Computed values

Task: estimate the r²SCAN result for Y2Ag2Al3 in Cmcm.
Answer: CIELAB lightness L* 77, CIE a* -3, CIELAB b* (+ yellow, − blue) 8 and colour coordinate C* (CIELAB) 9

Task: estimate the r2SCAN+rVV10 result for LiNp2I8 in P-1.
Answer: occupation n_6d per Np atom 2.1, occupation n_5f per Np atom 4.1, VBM-referenced center of mass of the occupied Np 5f partial DOS -0.95 eV, occupation n_5p per I atom 5.2 and VBM-referenced center of mass of the occupied I 5p partial DOS -2.12 eV

Q: What does r2SCAN shifted to the HSE06 gap give for triclinic Hf2N2O in P1?
A: The RI (long-wavelength limit) is 2.47, the electronic contribution to the dielectric constant is 6.12, the real part of the complex refractive index at 589 nm is 2.57, the long-wavelength Δn is 0.030, the birefringence at 589 nm is 0.036 and the reciprocal dispersive power is 21.

Q: What does HSE06 give for monoclinic Ag2Mo2O11Se2 in C2/c?
A: The calculated Eg (direct) is 3.21 eV and the calculated Eg^SOC is 3.14 eV.

Task: estimate the r²SCAN result for monoclinic KNa2NiO2 in P21/c.
Answer: occupation n_3p per K atom 6.0, VBM-referenced center of mass of the occupied K 3p partial DOS -15.17 eV, occupation n_3d per Ni atom 8.5, VBM-referenced center of mass of the occupied Ni 3d partial DOS -1.90 eV, occupation n_2p per O atom 5.3 and VBM-referenced center of mass of the occupied O 2p partial DOS -3.65 eV

Task: estimate the r²SCAN result for hexagonal HfLaSn3 in P63/mmc.
Answer: mean atoms-in-molecules (AIM) basin volume for La 25.1 Å3, mean atoms-in-molecules (AIM) basin volume for Hf 17.0 Å3 and mean atoms-in-molecules (AIM) basin volume for Sn 31.4 Å3

Task: estimate the r2SCAN+rVV10 result for orthorhombic Se5Sn4Sr in Immm.
Answer: hole eff. mass (b direction) 0.064 m₀, hole effective mass along a 0.17 m₀ and effective mass of holes in the c direction 0.25 m₀

Task: estimate the r2SCAN+rVV10 shifted to the HSE06 gap result for KNaCeBr6 in P42nm.
Answer: refractive index perpendicular to the c axis at 589 nm 1.96 and refractive index along the c axis at 589 nm 1.97

Q: What does r²SCAN give for orthorhombic Al3MgPt in Pnma?
A: The maximum ρλ over the transport axes is 33.4 ×10⁻¹⁶ Ω m².

Task: estimate the r²SCAN result for tetragonal Rh2SnTi in I4/mmm.
Answer: calculated Eg^SOC 0.00 eV

Q: What does r²SCAN give for cubic CuHfMgPt in F-43m?
A: The absorption cross section per particle volume (C_abs/V) for a small sphere immersed in water, 400 to 700 nm is 23 μm²/μm³ and the absorption cross section per particle volume (C_abs/V) for a small sphere immersed in water, 700 to 1350 nm is 6.2 μm²/μm³.

Task: estimate the r2SCAN+rVV10 result for triclinic C12H20N4O12P4 in P-1.
Answer: me* along b 4.5 m₀ and effective mass mn* for electrons 18° away from [111] 33 m₀

Q: What does r²SCAN give for CaLa2Ir2 in P4/mbm?
A: The total DOS at the Fermi energy calculated with SOC is 0.41 per eV per atom and the atomization energy per atom with SOC is 5.08 eV per atom.

Q: What does r2SCAN+U give for orthorhombic CuF6Rb2Zn in Pmmm?
A: The cell volume per atom is 13.8 A^3/atom.

Task: estimate the r²SCAN result for CdZnS2 in Pmn21.
Answer: CBM effective mass 0.19 m₀

Q: What does r²SCAN give for Mg3RhIr2Sn3 in P-62m?
A: The mean atoms-in-molecules (AIM) basin volume for Mg is 5.7 Å3, the mean atoms-in-molecules (AIM) basin volume for Rh is 22.0 Å3, the mean atoms-in-molecules (AIM) basin volume for Ir is 29.0 Å3 and the mean atoms-in-molecules (AIM) basin volume for Sn is 21.4 Å3.